Task: estimate the PBEsol result for Sr2GaSi3 (P3m1).
Answer: phonon-limited resistivity at 300 K along the best direction 39.88 μΩ cm, ratio of the highest to the lowest resistivity by direction 3.24, phonon-limited resistivity at 77 K by Ziman's formula 9.90 μΩ cm, rise of the phonon-limited resistivity with temperature at 300 K 0.36 % per K, Drude lifetime of the electrons at 300 K 5.3 fs and plasma energy in PBEsol 4.21 eV

Task: estimate the rev-vdW-DF2 result for α-cadmium sulfate.
Answer: formation energy -1.43 eV per atom
Measurements on it find a formation enthalpy of -933.4 kJ/mol (single crystal, 298 K).